DFT results

PET-OMat-S (machine-learned potential) gives V4WFe in Cmmm a Hill-averaged shear modulus GH of 77.98 GPa, an E_Hill of 207.8 GPa, a Hill-averaged Poisson ratio of 0.332, a longitudinal sound speed in the polycrystalline material of 5.798 km s⁻¹, a transverse sound velocity vt of the polycrystalline aggregate of 2.905 km s⁻¹ and a Debye temperature (elastic) of 409.6 K.

DFT (PBEsol) gives RbAsS2 in Cc (-1% isotropic strain within the (010) plane) (remark: without LO-TO splitting) an ω_max(Γ) of 428 cm⁻¹.